Calculated properties

transition-state theory on HSE06-D3(BJ)//r²SCAN+rVV10 predicts that the reaction Ru(PhEt)(Et-chd·H)* + H2 → RuH(PhEt)(Et-chd·H)* + H* (with that H on an atom that held the fragment) on β-Si3N4(0001) with 6.0 OH and 6.0 NH per nm², carrying the product of O-H* + Ru(PhEt)(Et-chd) → O-Ru(PhEt)(Et-chd·H)* (in-plane cell area 1.50 nm², pressure of the gas 10 Pa) (remark: not checked against measurements; a lower path may exist; the slab has a lower form; with estimated vibrations) has a log10 of the forward rate constant from the adsorbed state (s⁻¹) at 250 °C of 2.5.
transition-state theory on rev-vdW-DF2//r²SCAN+rVV10 predicts that the reaction Ru(CO)3(tmm·H)* + H2 → RuH(CO)3(tmm·H)* + H* (with that H on an atom that held the fragment) on amorphous MoO3 with 4.1 OH per nm² (a model of molybdenum's native oxide), carrying the product of O-H* + Ru(tmm)(CO)3 → O-Ru(CO)3(tmm·H)* (in-plane cell area 1.46 nm², pressure of the gas 10 Pa) (remark: not checked against measurements; a lower path may exist; one patch of a glass that a learned potential made; the path was followed in a higher electronic state; with estimated vibrations) has a log10 of the forward rate constant from the adsorbed state (s⁻¹) at 250 °C of -7.3.
transition-state theory on rev-vdW-DF2//r²SCAN+rVV10 gives the reaction [C6H6N]* + Hf(OiPr)4 → OiPr* + [C6H6N]Hf(OiPr)3 (Hf(OiPr)4 = tetraisopropoxohafnium) at a full inhibitor layer of aniline (bound by aniline → C6H6N* + ½ H2; 5.4 per nm²) on bare copper(111) (in-plane cell area 1.48 nm², pressure of the gas 10 Pa) (remark: not checked against measurements; a surface atom is drawn up, over an unknown barrier; an inhibitor lifts off the surface, over an unknown barrier; an unconfirmed saddle; with estimated vibrations) a log10 of the forward rate constant from the adsorbed state (s⁻¹) at 250 °C of -3.2.
transition-state theory on optB88-vdW//r²SCAN+rVV10 gives the reaction [C6H6N]* + Hf(MeCp)2Me2 → Me* + [C6H6N]Hf(MeCp)2Me* (Hf(MeCp)2Me2 = dimethylbis(methylcyclopentadienyl)hafnium) at a full inhibitor layer of aniline (bound by aniline → C6H6N* + ½ H2; 1.9 per nm²) on bare ruthenium(0001) (in-plane cell area 1.57 nm², pressure of the gas 10 Pa) (remark: not checked against measurements; an unconfirmed saddle; with estimated vibrations) a log10 of the forward rate constant from the adsorbed state (s⁻¹) at 250 °C of 9.4.
transition-state theory on rev-vdW-DF2//r²SCAN+rVV10 predicts that the reaction [C5H7O2]* + Hf(NMe2)4 → NMe2* + [C5H7O2]Hf(NMe2)3* (Hf(NMe2)4 = tetrakis(dimethylamido)hafnium) at a full inhibitor layer of acetylacetone (enol) (bound by Hacac + OH* → C5H7O2* + H2O; 3.6 per nm²) on OH-terminated amorphous Al2O3 (7.2 OH nm⁻²) (in-plane cell area 1.11 nm², pressure of the gas 10 Pa) (remark: not checked against measurements; from a constrained structure, not a true saddle; one patch of a glass that a learned potential made; the slab has a lower form; the top may be a constrained point on the way into the layer; with estimated vibrations) has a log10 of the forward rate constant from the adsorbed state (s⁻¹) at 250 °C of -9.5.
transition-state theory on rev-vdW-DF2//r²SCAN+rVV10 predicts that the reaction [C4H9S]* + MoCp2H2 → H* + [C4H9S]MoH(C5H5)2 (MoCp2H2 = bis(cyclopentadienyl)dihydridomolybdenum) at a full inhibitor layer of butanethiol (bound by BuSH → C4H9S* + ½ H2; 6.1 per nm²) on bare tungsten(110) (in-plane cell area 1.48 nm², pressure of the gas 10 Pa) (remark: not checked against measurements; from a constrained structure, not a true saddle; with estimated vibrations) has a log10 of the forward rate constant from the adsorbed state (s⁻¹) at 250 °C of -49.2.
transition-state theory on HSE06-D3(BJ)//r²SCAN+rVV10 gives the reaction [C2H3O2]* + CoCp(CO)2 → [C2H3O2]Co(C5H5)(CO)* + CO (CoCp(CO)2 = dicarbonyl(cyclopentadienyl)cobalt) at a full inhibitor layer of acetic acid (bound by AcOH + OH* → C2H3O2* + H2O; 0.7 per nm²) on methyl-functionalized amorphous SiO2 (model of SiOCH) with 2.8 Si-CH3/nm² and 1.4 OH/nm² (in-plane cell area 1.45 nm², pressure of the gas 10 Pa) (remark: not checked against measurements; its electronic state is in doubt; one patch of a glass that a learned potential made; the slab may have a lower form; with estimated vibrations) a log10 of the forward rate constant from the adsorbed state (s⁻¹) at 250 °C of -5.6.
transition-state theory on rev-vdW-DF2//r²SCAN+rVV10 predicts that the reaction [C6H6N]* + Ru(chd)(CO)3 → [C6H6N]Ru(chd)(CO)2* + CO (Ru(chd)(CO)3 = tricarbonyl(1,3-cyclohexadiene)ruthenium) at a full inhibitor layer of aniline (bound by aniline → C6H6N* + ½ H2; 4.5 per nm²), less one molecule per cell, on bare TiN(100) (1.78 nm² cell, gas at 10 Pa) (remark: not checked against measurements; a spectator ligand has slipped on or left its metal; an unconfirmed saddle; with estimated vibrations) has a log10 of the forward rate constant from the adsorbed state (s⁻¹) at 250 °C of -11.5.
transition-state theory on rev-vdW-DF2//r²SCAN+rVV10 predicts that the reaction MoCl5 → MoCl4* + Cl* at a full inhibitor layer of aniline (bound by aniline → C6H6N* + H*; 4.5 per nm²) on bare C54-TiSi2(001) (1.57 nm² cell, gas at 10 Pa) (remark: not checked against measurements; from a constrained structure, not a true saddle; its electronic state is in doubt; other bonds change too; the adsorbed precursor is ionized, so this holds only at about one per cell; the inhibitors move aside, over an unknown barrier; the slab has a lower form; the top may be a constrained point on the way into the layer; with estimated vibrations) has a log10 of the forward rate constant from the adsorbed state (s⁻¹) at 400 °C of -8.1.
transition-state theory on optB88-vdW//r²SCAN+rVV10 predicts that the reaction Si-H* + Si3H8 → Si-SiH2(SiH3)* + SiH4 on H-passivated Si(110) with a single H bonded to every outermost Si atom (in-plane cell area 1.25 nm², pressure of the gas 10 Pa) (remark: r2SCAN+rVV10 missed its lab check on sticking probabilities; with estimated vibrations) has a log10 of the forward rate constant from the adsorbed state (s⁻¹) at 250 °C of -12.0.
transition-state theory on HSE06-D3(BJ)//r²SCAN+rVV10 gives the reaction O-H* + Hf(NMe2)4 → O-Hf(NMe2)3* + HNMe2 (Hf(NMe2)4 = tetrakis(dimethylamido)hafnium) at a full inhibitor layer of pinacolborane (bound by HBpin + H* → BC6H12O2* + H2; 3.3 per nm²), less one molecule per cell, on amorphous HfO2 with 6.7 OH per nm² (1.19 nm² cell, gas at 10 Pa) (remark: not checked against measurements; a surface atom is drawn up, over an unknown barrier; an unconfirmed saddle; one patch of a glass that a learned potential made; with estimated vibrations) a log10 of the forward rate constant from the adsorbed state (s⁻¹) at 250 °C of -19.5.
transition-state theory on rev-vdW-DF2//r²SCAN+rVV10 gives the reaction RuCp2 → Ru(C5H5)* + C5H5* (RuCp2 = bis(cyclopentadienyl)ruthenium) on (110) face of molybdenum with a half monolayer of atomic oxygen adsorbed in threefold hollow positions (2×1 periodicity) (in-plane cell area 1.12 nm², pressure of the gas 10 Pa) (remark: this method missed its lab check on sticking probabilities; a higher saddle may lie on the way; with estimated vibrations) a log10 of the forward rate constant from the adsorbed state (s⁻¹) at 250 °C of 1.7.
transition-state theory on optB88-vdW//r²SCAN+rVV10 gives the reaction Ru(PhEt)(Et-chd·H)* + H2 → Ru(Et-chd·H)(H2)* + PhEt (with further changes of bonds, with the co-reactant's H-H bond parted) on hydroxylated monoclinic ZrO2(-111), with 4.5 bridging OH per nm², carrying the product of O-H* + Ru(PhEt)(Et-chd) → O-Ru(PhEt)(Et-chd·H)* (in-plane cell area 1.33 nm², pressure of the gas 10 Pa) (remark: not checked against measurements; a lower path may exist; an unconfirmed saddle; other bonds change too; the saddle may be that of another motion; with estimated vibrations) a log10 of the forward rate constant from the adsorbed state (s⁻¹) at 250 °C of -1.8.
transition-state theory on optB88-vdW//r²SCAN+rVV10 gives the reaction HfCpCl3 → Hf(C5H5)Cl2* + Cl* (HfCpCl3 = trichloro(cyclopentadienyl)hafnium) on uncovered cubic TaN(100) in a distorted form (in-plane cell area 1.54 nm², pressure of the gas 10 Pa) (remark: r2SCAN+rVV10 missed its lab check on sticking probabilities; a structure isn't fully relaxed; its electronic state is in doubt; the ideal slab's distortion is peculiar to this cell) a log10 of the forward rate constant from the adsorbed state (s⁻¹) at 250 °C of 4.3.
transition-state theory on rev-vdW-DF2//r²SCAN+rVV10 gives the reaction O-[C3H9Si]* + Hf(NMe2)4 → O-Hf(NMe2)3* + [C3H9Si]NMe2 (Hf(NMe2)4 = tetrakis(dimethylamido)hafnium) at a full inhibitor layer of (dimethylamino)trimethylsilane (bound by SiMe3(NMe2) + H* → SiC3H9* + C2H7N; 2.5 per nm²) on a-Si2N2O with NH2, OH and NH surface densities of 1.7, 3.4 and 3.4 nm⁻² (in-plane cell area 1.18 nm², pressure of the gas 10 Pa) (remark: not checked against measurements; an unconfirmed saddle; its edge-sharing tetrahedra may be unusually reactive; one patch of a glass that a learned potential made; the slab has a lower form; with estimated vibrations) a log10 of the forward rate constant from the adsorbed state (s⁻¹) at 250 °C of -20.2.
transition-state theory on optB88-vdW//r²SCAN+rVV10 predicts that the reaction Hf(NMe2)4 → C8H23HfN4* + H* (by C-H scission; Hf(NMe2)4 = tetrakis(dimethylamido)hafnium) at a full inhibitor layer of aniline (bound by aniline → C6H6N* + ½ H2; 3.4 per nm²) on bare WC(0001), ending in W (0.88 nm² cell, gas at 10 Pa) (remark: not checked against measurements; crowded by its periodic images; from a constrained structure, not a true saddle; the layer has a lower form; with estimated vibrations) has a log10 of the forward rate constant from the adsorbed state (s⁻¹) at 250 °C of -11.3.